First-principles data

* amorphous Sb₄₇Se₃₃Ge₂₀: r2SCAN with HSE06's shift (remark: a learned potential made the glass; this method failed a lab check: Tauc gap, between like materials) computed optical gap E_opt from Tauc extrapolation 0.397 eV